{"formula": "Hf₂WSiO₈", "sg": "I4̄m2", "xc": "PET-OMat-S (machine-learned potential)", "lowest ω_opt(Γ) (< 0 if imaginary) [cm⁻¹]": -90.18}